Computed values

With r2SCAN+U, we obtain for the (010) surface of MgV2O5 (Cmcm) (on: anion) an anion-site adsorption energy of CH₃ of 0.69 eV.